DFT results

Compound & Space group & System & Theory & Remark & Result \\
\hline
Rb$_4$CdP$_2$ & R$\bar{3}$m, #166 & - & r2SCAN meta-GGA & - & ΔE$_f$ -0.45 eV per atom \\
Zr6C2B & P-31m & - & DFT (PBEsol) & - & electrical resistivity at 300 K 37.1 μΩ cm \\
VPSe & Immm, #71 & - & DFT (PBEsol) & - & lowest zone-center optical phonon frequency (negative if imaginary) 148.4 cm^-1 \\
MgCO$_3$ & P321, #150 & +2% uniaxial strain along [0001] & DFT (PBEsol) & - & computed band-gap energy 4.72 eV \\
Ag$_2$ZnSiO$_4$ & Pc, #7 & -1.5% biaxial strain in the (001) plane & HSE06 hybrid DFT & - & d$_{max}$ from O to its first coordination shell 1.638 angstrom; lattice strain perpendicular to the (001) planes 1.862 % \\
Hg$_3$Ga$_3$S$_3$Te$_2$Se & P31m, #157 & - & DFT-LDA & without LO-TO splitting & highest optical phonon frequency at Γ 355 cm^-1 \\
KLuSe$_2$ & P$\bar{3}$m1, #164 & - & r2SCAN+D3(BJ) & - & computed band-gap energy 2.39 eV \\
Ga$_2$AlSb$_2$As & Imm2, #44 & - & SevenNet-0 (machine-learned potential) & - & lowest zone-center optical phonon frequency (negative if imaginary) 57.91 cm^-1 \\
Zr$_4$S$_7$Te & R3m, #160 & - & HISS & - & computed band-gap energy 1.07 eV \\
MnNi$_3$Ga$_2$ & P$\bar{3}$m1, #164 & +1.5% biaxial strain in the (0001) plane, other dimensions held & SevenNet-0 (machine-learned potential) & without LO-TO splitting & highest optical phonon frequency at Γ 220 cm^-1 \\
Ti$_3$Mo$_2$Al & P4/mmm, #123 & - & r2SCAN meta-GGA & - & ρλ product along [001] 31.22 10⁻¹⁶ Ω m² \\
Sr$_4$N$_2$Se & Cmcm, #63 & - & DFT (PBEsol) & - & average electron effective mass 0.23 m_0 \\
Cu$_2$ZnHfS$_4$ & I$\bar{4}$2m, #121 & +0.8% biaxial strain in the (001) plane & PET-MAD-S 1.6+D3(BJ) (machine-learned potential) & - & total energy per atom referenced to zero strain 0.541 meV per atom; mean in-plane stress σ$_∥$ (positive = tensile) 0.560 GPa \\
La3YAs4 & Cmmm & - & HSE06 hybrid DFT & - & elastic Debye temperature θ$_D$ 306.4 K \\
YHfAl$_6$ & P$\bar{6}$m2, #187 & - & DFT (PBEsol) & without LO-TO splitting & highest optical phonon frequency at Γ 329 cm^-1 \\
CaZnLaAg & P4mm, #99 & - & r2SCAN meta-GGA & - & density of electronic states g(E) within roughly 0.2 eV on either side of the Fermi level 0.784 states/eV per atom; Drude plasma energy ħω_p averaged over directions 3.651 eV; ħω_p,ab 4.119 eV; Drude plasma energy ħω_p along the c axis 2.460 eV; ρ$_{0λ}$ averaged over transport directions 16.03 10⁻¹⁶ Ω m²; product of resistivity and electron mean free path in the ab plane 12.47 10⁻¹⁶ Ω m² \\
CdMg$_2$Te$_3$ & Imm2, #44 & - & DFT (PBEsol) & - & highest zone-center phonon frequency of the computed cell 259.9 cm^-1 \\
RbZnLuBr$_6$ & P312, #149 & - & HSE06 hybrid DFT & - & second-order elastic constant C$_{13}$ 8.84 GPa; second-order elastic constant C$_{33}$ 13.19 GPa; second-order elastic constant C$_{44}$ 4.86 GPa; Poisson's ratio (Voigt–Reuss–Hill average) 0.320; v$_L$ (polycrystal) 2.288 km/s; polycrystalline shear wave velocity 1.177 km/s \\
SrPb$_2$SnO & P4/mmm, #123 & - & MACE-MPA-0 (machine-learned potential) & - & elastic Debye temperature θ$_D$ 185.0 K \\
FrCsBaSrF$_6$ & F$\bar{4}$3m, #216 & - & r2SCAN meta-GGA & doubtful: the cell and its end members may not have kept one structure & Fr$_2$BaSrF$_6$–Cs$_2$BaSrF$_6$ mixing energy (Fm$\bar{3}$m endmembers as reference) 0.104 meV per atom \\
hexagonal BN & - & +1.2% shear strain between [11-20] and [0001] & r2SCAN+rVV10 & - & total energy per atom referenced to zero strain 0.023 meV per atom; stress in shear 0.073 GPa \\
WPt$_5$ & P$\bar{6}$2m, #189 & +1% uniaxial strain along [1-100] & optB88-vdW & - & mean atomic volume 15.8 Å³ per atom \\
Sn$_2$GeSiO$_8$ & Imm2, #44 & - & DFT (PBEsol) & - & orientationally averaged effective hole mass (harmonic average) 1.366 m_0; VRH shear modulus G 97.64 GPa; E$_{VRH}$ 253.3 GPa; Poisson's ratio (Voigt–Reuss–Hill average) 0.297; v$_L$ (polycrystal) 7.390 km/s \\
SnB2O3H2 & P31m & - & rVV10 & - & average electron effective mass 1.28 m_0 \\
HfTi$_2$Si$_6$ & C222, #21 & - & DFT (PBEsol) & - & mean atomic volume 14.5 Å³ per atom \\
GaAl$_3$PAs$_3$ & Cm, #8 & -1.5% biaxial strain in the (010) plane & vdW-DF2 & - & computed min. direct gap 1.057 eV \\
Tl$_2$HSI & P4mm, #99 & - & r2SCAN meta-GGA & without LO-TO splitting & highest optical phonon frequency at Γ 2653 cm^-1 \\
Ir$_3$Pd$_3$Ge$_2$Si & P$\bar{6}$, #174 & - & DFT (PBEsol) & - & density of electronic states g(E) within roughly 0.2 eV on either side of the Fermi level 0.663 states/eV per atom; VRH shear modulus G 51.70 GPa; E$_{VRH}$ 143.8 GPa; second-order elastic constant C$_{11}$ 297.2 GPa; second-order elastic constant C$_{12}$ 227.3 GPa; second-order elastic constant C$_{13}$ 175.0 GPa \\
Hg$_3$As$_2$BrCl & P1, #1 & - & DFT-LDA & - & computed band-gap energy 0.35 eV \\
Cs$_2$SeF$_2$Br$_3$Cl & Fmm2, #42 & - & DFT (PBEsol) & - & ΔE$_f$ -1.52 eV per atom \\
AcCuF$_6$ & C2/m, #12 & - & SCAN+rVV10 & - & total magnetic moment per atom 0.00 Bohr magnetons per atom \\
TaNbRu4Co2 & I4/mmm & - & SevenNet-0 (machine-learned potential) & - & mean atomic volume 14.0 Å³ per atom \\